Computed values

(BF3)(SOF2)(CF4)2 in P1, #1, (0 0 1) surface plane; r²SCAN+D4; surface energy: 0.1 J/m²